DFT results

Crystal	Case	Theory	Remark	C 1s BE (vs. E_vac of the adsorbate-free surface, one-point calibration to experiment) [eV]
amorphous SiO2 surface with OH at an areal density of 4.1 nm⁻²	C atom (in C2H8NOSi; bonded to 3 H and N; one of 2 alike) of the adsorbed product of the step O-SiH(NMe2)2* + H2O → O-SiH(NMe2)(OH)* + HNMe2 (earlier: SiH(NMe2)3 binds at O-H and loses NMe2 as HNMe2), coverage 0.69 per nm²	PBEsol ΔSCF on r2SCAN+rVV10 geometries	its lab check passed, but had no case like this; one small patch, and a learned potential made the glass; the surface is metastable, as it has a lower form; the product may have lower forms	291.26